First-principles data

Formula, Symmetry, Method, Result
trigonal YMgAu2Al2, #164, r²SCAN, mean Bader basin volume (Y) 16.2 Å³; mean Bader basin volume (Mg) 5.8 Å³; mean Bader basin volume (Au) 35.9 Å³; mean Bader basin volume (Al) 11.3 Å³
Zr4Ta2Ge3C3, C2/c, r²SCAN, formation energy -0.81 eV per atom
monoclinic C12H6O2S2, #14, r2SCAN+rVV10, quadrupole coupling size (S) 31.5 MHz; highest NQR line (S) 17.6 MHz
monoclinic YbSiO2(OH)2, #14, r2SCAN+rVV10, field gradient Vzz (Si) 3.01 ×10²¹ V/m²; field gradient's asymmetry (Si) 0.98
orthorhombic La4BiNS2, #63, r2SCAN+rVV10, resistivity times mean free path along worst axis 96.1 ×10⁻¹⁶ Ω m²
SrNi2Pt3, P6/mmm, r²SCAN, formation energy -0.51 eV per atom
MnV2TeO7, P-1, r2SCAN+U, "electrons per atom (filled shells, Mn 3d) 5.1; band centre from the valence band top (filled shells, Mn 3d) -2.88 eV; electrons per atom (filled shells, V 3d) 3.0; band centre from the valence band top (filled shells, V 3d) -3.56 eV; electrons per atom (filled shells, Te 5s) 1.4; band centre from the valence band top (filled shells, Te 5s) -9.64 eV"
monoclinic MnCrTe4, #10, r2SCAN+rVV10, nearest neighbours (Mn–Te) 2.69 Å; nearest neighbours (Cr–Te) 2.70 Å
rhombohedral CaCu4Ge2, #166, r²SCAN, width of hyperbolic range 0.16 eV; mean interband ε2 from 800 to 2500 nm 27
VCrMn2, Fm-3m, r²SCAN, interband ε2 (3 eV) 15; interband ε2 (5 eV) 10
orthorhombic potassium trifluoroberyllate, #19, r²SCAN, mean electron effective mass 0.62 electron masses
rhombohedral Sm2Rh3Ge, #166, r²SCAN, colour CIELAB (L*) 80; colour CIELAB (a*) 1; colour CIELAB (b*) 2; colour CIELAB (C*) 2